Computed values

ordered Ba0.5Sr1.5Zn(110) surface in C2/m, No. 12 (8.6 Å slab) was studied in HSEsol (remark: doubtful: it includes the strain energy of another functional's geometry), where its surface energy equals 0.5 J/m2.
A 2D sheet of CoC4N2H8O4 in C2/m, No. 12 (2-layer slab) was studied in HISS, where its calculated bandgap energy equals 4.7 eV.